Within r2SCAN, an ordered alloy with Cd substituting for 1 of 8 Ga atoms in gallium nitride (GaN) in P6_3mc (wurtzite, charge-neutral Ga7CdN8 supercell, space group P3m1, (10-10)[-12-10] shear, other stress components relaxed) (remark: not checked against measurements; run without spin, though a magnetic state lies lower at the highest stress; earlier instabilities weren't tested) is found to have an ideal shear strength (first peak of the true stress) of 15.6 GPa, an engineering shear strain at the peak stress of 24.5 % and a change in the ideal shear strength from the pure host's of -24.5 %.
Within r²SCAN+rVV10, a surface O atom (bonded to Si, and to Mo of the adsorbate; 0.3 Å below the adsorbate-free surface's top heavy atom) beside the adsorbed product of the step O-SiMe3* + MoO2Cl2 → O-MoO2Cl* + SiMe3Cl (earlier: SiMe3(NMe2) binds at O-H and loses NMe2 as HNMe2) on α-cristobalite SiO2 (101) with silanol number αOH = 4.9 nm⁻² (single silanols) (adsorption density 0.61 nm⁻²) (remark: the product may have lower forms) is found to have a bond length O-Si of 1.63 Å and a bond length O-Mo (to the adsorbate) of 1.86 Å.
Within r2SCAN, an O atom (bonded to 1 In, 2 Ga and 1 Zn; 2.84 Å from the defect) at an O vacancy holding one H (charge -1; as H on metal; the missing O was bonded to 2 In, 1 Ga and 1 Zn; nearest metals Zn at 1.7 Å, Ga at 1.7 Å, In at 2.0 Å, In at 2.3 Å and Zn at 3.2 Å) in a-InGaZnO4 model prepared by cooling at 3 K/ps (remark: such values missed their lab check; a learned potential made the glass; it may ionize in a larger cell; metals trap two of the electrons, and in HSE06 such forms are almost never as stable as charge +1; the sign means little, as η is near 1) is found to have a quadrupole coupling C_Q of ¹⁷O of 1.98 MHz and a field-gradient asymmetry η of 0.93.
Within r2SCAN, Al in Fm-3m (compressed along the [100] axis, cell otherwise free to relax) is found to have a stiffness of the softest long-wavelength acoustic wave (at 10% compressive strain) of 14.7 GPa.
Within PBE0-D3(BJ)/SMD//B3LYP-D4 with no outer waters and a literature proton hydration energy, the reaction [TiO(C3H2O4)(H2O)3](aq) ⇌ [Ti(C3H2O4)(OH)3(H2O)]⁻(aq) + H⁺(aq) (ligand, in any protonation state: malonate) (remark: the same calculation in ωB97M-V/SMD missed its lab check; the method's mean absolute error on like measurements is 4.1 log units) is found to have a pKa at 25 °C of 2.1.
Within ωB97M-V//r²SCAN+rVV10, a full inhibitor layer of acetylacetone (enol) (bound by Hacac + NH2* → C5H7O2* + NH3) on amorphous Si3N4 with 4.3 NH2 and 4.3 NH per nm² (1.16 nm² cell, 3.4 molecules per nm²) (remark: r2SCAN+rVV10 missed its lab check on layers' densities and losses; one patch of a glass that a learned potential made; the slab has a lower form; this layer may not form) is found to have a mean reaction energy per molecule of -0.49 eV and a reaction energy of putting back the most weakly held molecule of -0.37 eV.
Within ωB97M-V//ωB97X-D3(BJ), the gas-phase reaction WF6 + Si(OH)(NH2)3 → W(OSi(NH2)3)F5 + HF (second reactant: a molecular model of a silanol on nitride; surface modeled: silicon nitride) (remark: not checked against measurements) is found to have a reaction enthalpy at 298 K of -29.7 kJ/mol, a Gibbs energy of reaction at 100 °C and 1 bar of -21.0 kJ/mol, a Gibbs energy of reaction at 200 °C and 1 bar of -17.7 kJ/mol, a Gibbs energy of reaction at 300 °C and 1 bar of -14.3 kJ/mol and a Gibbs energy of reaction at 400 °C and 1 bar of -10.9 kJ/mol.
interfacial Si in the Cu(111)/Ta-TaN(0001) coincidence interface (Ta-terminated TaN, WC structure type) (one impurity atom per 0.66 nm², near-coincidence match of 4:3 surface cells, in-plane rotation 30°, misfit accommodated by straining TaN -0.6% and -0.6%) was studied in PBEsol (remark: the same calculation in r2SCAN missed its lab check; an idealized interface, with no sites tried inside the TaN; the conductor would break within itself first), where its Rice-Wang change in the work of separation per solute atom (negative if embrittling) (solute on the Cu fracture surface) equals 0.10 eV.
Ru(CO)2* dissociation into Ru(CO)* and CO* on Ru(10-11) was studied in RPBE//rev-vdW-DF2 (remark: this method puts whole depositions too far uphill), where its reaction energy (each species adsorbed separately) equals -0.16 eV.
An In atom (bonded to 4 O; to 5 O without the defect; 3.82 Å from the defect) at an O vacancy holding one H (charge -1; as H on metal; the missing O was bonded to 1 Ga and 2 Zn; nearest metals Ga at 1.5 Å, Zn at 1.7 Å, Zn at 1.8 Å, Zn at 2.7 Å and Ga at 3.3 Å) in a-InGaZnO (In:Ga:Zn = 1:3:6) was studied in r2SCAN (remark: such values missed their lab check, which had only other elements; a learned potential made the glass; metals trap two of the electrons, and in HSE06 such forms are almost never as stable as charge +1), where its quadrupole coupling C_Q of ¹¹⁵In equals -282 MHz and its field-gradient asymmetry η equals 0.74.
Mo(NO) on the (321) surface of molybdenum was studied in rev-vdW-DF2 (remark: a ligand is bound by another atom than usual; some starts fell apart, so it may be short-lived), where its net Bader charge on the adsorbate equals -1.19 e, its work function change on adsorption (one adsorbate per 1.11 nm²) equals 0.08 eV and its highest harmonic wavenumber of the adsorbate equals 561 cm-1.
N on O's site in monoclinic HfO2 in P21/c (on the O site with 3 Hf neighbours at a mean 2.08 Å, net spin 1 μB at charge +4 and 0 μB at charge +3, in a metastable form at charge +3) was studied in r2SCAN (remark: it has rearranged away from the named sites; one charge is never the lowest (negative U); other motions may carry the capture; from an extrapolated curve; such barriers missed their lab check, and real ones can be far lower), where its Marcus capture barrier (electron capture at charge +4) equals 0.66 eV.
Within scalar-relativistic Hartree-Fock, a two-atom system of uncharged Ta and Tl in free space (lowest state found, head-on (180° c.m. scattering), c.m. energies) (remark: not checked against measurements) is found to have a distance of closest approach (at 300 eV) of 1.025 Å, a distance of closest approach (at 1000 eV) of 0.780 Å and a distance of closest approach (at 3000 eV) of 0.588 Å.
Within r2SCAN, an O atom (neighbours Ga at 1.84 Å (which has 4 O), Ga at 1.86 Å (5 O), Zn at 1.91 Å (5 O)) in a-InGaZnO (In:Ga:Zn = 1:3:2) (defect-free, melt-quenched sample 3) (remark: not checked against measurements; a learned potential made the glass) is found to have an initial-state O 1s binding-energy shift (relative to its element's mean in the defect-free film) of -0.22 eV.
Within ωB97X-D3(BJ), gaseous SnCl(OH)3⁺ (doublet, cation of: chlorotrihydroxotin) is found to have a Sn-Cl distance of 2.225 Å, a shortest Sn-O distance (center to ligand) of 1.890 Å, a longest Sn-O distance (center to ligand) of 2.008 Å, a smallest Cl-Sn-O angle of 113 degrees, a largest Cl-Sn-O angle of 127 degrees and a smallest O-Sn-O angle of 68 degrees.
Within r²SCAN+rVV10, the band of the antisymmetric deformation of SiH3 bonded to Ge (2 modes per cell) at the reacting site after the step SiH3Cl(g) → SiH3* + Cl* (at the two atoms of one dimer (bare Ge and bare Ge)) on otherwise H-terminated Si(001)-2×1 (2.4 nm² surface cell) (remark: not checked against measurements; this method's intensities are noisy on Si and Ge, and weak ones by twofold or more; the product may have lower forms) is found to have an infrared intensity (per cell, field normal to the surface) of 2.7 km/mol.
Within LDA, polar orthorhombic (Pca21) Hf0.5Zr0.5O2 with Gd on 6.25% of the cation sites and compensating vacancies on 1.56% of the O sites (on a (001) polar-phase template at -1% epitaxial strain, in its own energetically favored orientation, one Hf15Zr15Gd2O63 quasirandom configuration) (remark: not checked against measurements) is found to have a shortest edge of the pseudocubic cell of 4.965 Å, a middle edge of the pseudocubic cell of 5.082 Å and a longest edge of the pseudocubic cell of 5.161 Å.
Within LDA, a MoS2–WS2 bilayer stacked AbA–CbC with the upper WS2 layer rotated in plane by 180° (site letters run upward, anions uppercase, layers constrained to equal in-plane lattice constants, doped between two symmetric gate electrodes, Fermi statistics at 300 K, nuclei fixed) (remark: not checked against measurements) is found to have an electronic free energy relative to AbA BaB stacking with 3×10¹³ holes per cm² of 28.47 meV per unit cell, an electronic free energy relative to AbA BaB stacking with 1×10¹³ holes per cm² of 27.95 meV per unit cell, an electronic free energy relative to AbA BaB stacking with 0.3×10¹³ holes per cm² of 27.69 meV per unit cell, an electronic free energy relative to AbA BaB stacking with no carriers of 27.58 meV per unit cell, an electronic free energy relative to AbA BaB stacking with 0.3×10¹³ electrons per cm² of 27.71 meV per unit cell and an electronic free energy relative to AbA BaB stacking with 1×10¹³ electrons per cm² of 28.02 meV per unit cell.
Within r²SCAN+rVV10, a single Mo adatom on Zn(1 ML, pseudomorphic)/Cu(100) (remark: the adatom is metastable, as it's lower once it enters or rearranges the surface; the adatom is partly embedded, or the surface buckles under it; probably depends on the cell's size; the added element's arrangement is assumed) is found to have an energy change on exchange with a surface atom of -1.327 eV.
h-BN-like AlN with 8.33% Sc substitution on the cation sublattice, layers constrained to be planar (in-plane cell vectors of the wurtzite phase's (0001) plane scaled by -2% biaxial strain, one special quasi-random Al44Sc4N48 cell) was studied in r²SCAN+rVV10, where its effective coordination number of Al equals 3.2, its mean bond length of Al equals 1.777 Å, its effective coordination number of Sc equals 4.0, its mean bond length of Sc equals 1.978 Å, its effective coordination number of N equals 3.2 and its mean bond length of N equals 1.786 Å.
Within r²SCAN ΔSCF on HSE06 geometries, a Si atom (bonded to 3 O at 1.61 to 1.64 Å and 1 Si at 2.40 Å; 1.2 Å from the defect's centre; 3.3 Å into the amorphous SiO2 from the interface) at an O vacancy (charge 0; 2.7 Å into the amorphous SiO2 from the interface) in a stack of SiO2/Si(001) (model 3) (remark: atoms' shifts narrowly missed their lab check; one small model of the interface; the frozen core made Si's shifts 12% too large in test molecules) is found to have a core-level Si 2p binding-energy shift (relative to the same atom without the defect) of -0.77 eV.
gaseous RuS2 (name: ruthenium disulfide) was studied in ωB97X-D3(BJ) (remark: a ground state's spin is unsure), where its harmonic wavenumber (mode 1 of 3 in ascending order) equals 136 cm-1, its harmonic wavenumber (mode 2 of 3 in ascending order) equals 582 cm-1 and its harmonic wavenumber (mode 3 of 3 in ascending order) equals 587 cm-1.
Within r2SCAN, an O vacancy holding one H in amorphous Ga-Zn oxide (Ga:Zn = 5:1) (charge 0, with H bonded to Ga at 1.68 Å, Zn at 1.82 Å, and 2.50 Å from the nearest O) (remark: a learned potential made the glass) is found to have a Bader charge of H of -0.45 e.
Within harmonic transition-state theory on RPBE//rev-vdW-DF2, the reaction Si2H6* → SiH3SiH2* + H* on Si-terminated CoSi2(111) precovered with 6.3 CH2CHCH2 per nm² (supercell area of 1.12 nm²) (remark: the surface itself rearranges; the search may have missed a lower arrangement of the layer; the barrier may be too low, as DFT didn't follow the whole path; a lower path may have been missed) is found to have a log10 of the reaction probability per collision from the gas (300 °C, if the layer doesn't block it) of -28.5.